{"formula": "Mn5PtNi6", "sg": "Pmmm, no. 47", "case": "neutral oxygen in an interstitial position, periodic cell with 24 atoms", "xc": "PBEsol", "density of states within about 0.4 eV of the Fermi level [states/eV per atom]": 1.041, "spin polarisation near the Fermi level [%]": 18.61, "net spin moment of the cell [μB]": 40.91}
{"formula": "ScBiTe3", "case": "sheet", "xc": "HISS", "remark": "doubtful", "electron affinity [eV]": 4.84}
{"formula": "Mo4AgCuAl10", "sg": "Pmmm, no. 47", "case": "neutral oxygen in an interstitial position, periodic cell with 32 atoms", "xc": "OFR2", "density of states within about 0.4 eV of the Fermi level [states/eV per atom]": 0.202}
{"formula": "CsRbO2Cl", "sg": "Cm", "case": "(010) surface, 7.3 Å film", "xc": "MACE-MPA-0 (machine-learned potential)", "remark": "doubtful: the cells may differ in a second way, such as a distortion that only some of them made, so their differences needn't come from the stated change", "surface energy [J/m2]": 0.25}
{"formula": "Ba4In2O", "sg": "I41/amd, no. 141", "case": "silicon substituting for indium, 1 out of 8", "xc": "r2SCAN", "density of states within about 0.4 eV of the Fermi level [states/eV per atom]": 0.356}
{"formula": "Co3Ag", "sg": "P-6m2, no. 187", "case": "(11-20) face, 5.2 Å thick layer", "xc": "PBEsol", "magnetic moment [μB/atom]": 1.31}
{"formula": "Pd9Ag2Sn", "sg": "P4/mmm, no. 123", "case": "indium substituting for tin, 1 out of 4", "xc": "PET-OMAD-S (machine-learned potential)", "substitution energy [eV]": 0.38}
{"formula": "Y3Ir2Ga9", "sg": "C2/m", "case": "In substituting for Ga (8-fold site), 1 in 18", "xc": "HSE12", "density of states within about 0.4 eV of the Fermi level [states/eV per atom]": 0.211}